DFT results

In2Ti2O7 [C2/m], Sn atom occupying an In lattice site by DFT-HSE06 → trap level Et − Ev (1+/1−) 4.06 eV, trap depth Ec − Et (1+/1−) 0.80 eV
ordered CdSe0.25S0.75 [Pmn2_1], N atom occupying a Se lattice site by r²SCAN+rVV10 with HSE06 band edges (remark: further charges may be stable) → trap level Et − Ev (0/1−) 0.54 eV, trap depth Ec − Et (0/1−) 1.51 eV
Ca3SiO [Pnma], O antisite on the Si site by DD-RSH-CAM (remark: further charges may be stable) → trap level Et − Ev (1+/0) 0.28 eV, trap depth Ec − Et (1+/0) 0.25 eV
Ba3Ca2Si2N6 [C2/c], Pm atom occupying a Ca lattice site by DFT-HSE06 (remark: further charges may be stable; 4f levels left out) → trap level Et − Ev (1+/0) 2.27 eV, trap depth Ec − Et (1+/0) 0.36 eV